Computed values

With r²SCAN+rVV10, we obtain for initially bare β-Si3N4(10-10), after adsorbing 1.5 HBr per nm² (1.32 nm² cell) (remark: a rebuilt layer, which a real surface needn't reach; from a provisional projection) an initial mean ICOHP of intact N–Si backbonds, surface N later bonded to 1 added H of -10.63 eV and a mean ICOHP per intact N–Si back bond in the modified surface, surface N carrying 1 added H of -8.65 eV.